Simulation summary

compound	symmetry	method	resistivity times mean free path along worst axis [×10⁻¹⁶ Ω m²]
orthorhombic Al3CuRh2Zr2Hf	Amm2	r2SCAN	74.5
rhombohedral MgPd2Zn2Ga2 intermetallic	R-3m	r2SCAN	30.0